Calculations on an atomically thin sheet of In$_2$SeS [P$\bar{3}$m1] (1-layer-thick film) with HSEsol (remark: doubtful) yield an ionization potential of 6.89 eV.
Calculations on a (110)-oriented surface of zinc-blende CdO (9.0 Å thick layer) with LDA yield an ionization potential of 6.11 eV.
With HSE06, we obtain for a (11$\bar{2}$0)-oriented surface of In$_2$PSb [P3m1] (8.9 Å thick layer) an ionization potential of 5.29 eV.
With GGA-PBE, we obtain for an atomically thin sheet of Bi$_2$Se$_3$ (+1% in-plane biaxial strain) an ionization potential of 6.04 eV.
With GGA-PBEsol, we obtain for an atomically thin sheet of Zr$_3$Se$_2$S$_4$ an ionization potential of 6.05 eV.
Calculations on the (110) surface of Sr2SeS [P4/mmm] (15.5 Å film) with GGA-PBE yield an ionization potential of 4.59 eV.
Calculations on a (100)-oriented surface of LuLaS$_3$ [P2$_1$/m] (13.7 Å thick layer) with PBE+D3(BJ) yield an ionization potential of 5.51 eV.
Calculations on the (010) surface of GeSiO4 [Pmn21] (8.7 Å film) with rev-vdW-DF2 yield an ionization potential of 8.60 eV.